First-principles data

With LDA, we obtain for a neutral hydrogen monovacancy (V_H) in lithium hydride (space group No. 166) (under -2.4% of biaxial strain in the (111) plane, 54-atom cell) a net spin magnetisation per cell of 1 Bohr magnetons and a maximum site-projected spin moment of 0.090 Bohr magnetons.
Calculations on a neutral sulfur monovacancy (V_S) in Na6S2O8FCl (space group No. 225) (36-atom cell) with PBEsol yield a net spin magnetisation per cell of 6 Bohr magnetons and a maximum site-projected spin moment of 1.331 Bohr magnetons.
With r2SCAN, we obtain for a niobium-on-hafnium substitution (Nb_Hf) (4-fold site) in Hf2IrAgSn2 (space group No. 160) (1 in 8) (remark: doubtful: the moment doesn't fit the electron count, so bands are partly filled on this k-mesh) a net spin magnetisation per cell of 0.800 Bohr magnetons and a maximum site-projected spin moment of 0.645 Bohr magnetons.
Calculations on a nitrogen-on-oxygen substitution (N_O) (site 10 of 10) in Ta3VO10 (space group No. 6) (2.5% N) with PBEsol yield a net spin magnetisation per cell of 1 Bohr magnetons and a maximum site-projected spin moment of 0.554 Bohr magnetons.
With PBE, we obtain for a neutral Sc-on-Ta antisite in ScTaO4 (space group Cmmm) (24-atom cell) (remark: doubtful: the moment doesn't fit the electron count, so bands are partly filled on this k-mesh) a net spin magnetisation per cell of 0.884 Bohr magnetons and a maximum site-projected spin moment of 0.143 Bohr magnetons.
Calculations on a neutral iron monovacancy (V_Fe) in a sheet of iron thiophosphate (30-atom cell) with PBEsol yield a net spin magnetisation per cell of 2 Bohr magnetons and a maximum site-projected spin moment of 0.438 Bohr magnetons.
With PBE+D3, we obtain for a sulfur-on-chlorine substitution (S_Cl) (9-fold site) in BaSrF2Cl2 (space group No. 74) (1 in 8) a net spin magnetisation per cell of 1 Bohr magnetons and a maximum site-projected spin moment of 0.926 Bohr magnetons.
Calculations on a neutral oxygen monovacancy (V_O) in Ba2ZrTiO6 (space group No. 225) (30-atom cell) with PBE (remark: doubtful: the cell isn't fully relaxed) yield a net spin magnetisation per cell of 1.264 Bohr magnetons and a maximum site-projected spin moment of 0.253 Bohr magnetons.
With PBEsol, we obtain for an antimony-on-magnesium substitution (Sb_Mg) in MgGaAlO4 (space group No. 74) (1 in 4) a net spin magnetisation per cell of 0.958 Bohr magnetons and a maximum site-projected spin moment of 0.244 Bohr magnetons.
Calculations on a neutral germanium monovacancy (V_Ge) in cubic dimagnesium germanide (24-atom cell) with PBEsol (remark: doubtful: the moment doesn't fit the electron count, so bands are partly filled on this k-mesh) yield a net spin magnetisation per cell of 0.814 Bohr magnetons and a maximum site-projected spin moment of 0.014 Bohr magnetons.
With PBE+D3(BJ), we obtain for a selenium-on-iodine substitution (Se_I) in cesium dichloroiodate (space group No. 166) (1 in 8) a net spin magnetisation per cell of 1 Bohr magnetons and a maximum site-projected spin moment of 0.754 Bohr magnetons.
With PBEsol, we obtain for a neutral aluminum monovacancy (V_Al) (site 1 of 2) in ScGaAl2O6 (space group No. 146) (40-atom cell) a net spin magnetisation per cell of 3 Bohr magnetons and a maximum site-projected spin moment of 0.462 Bohr magnetons.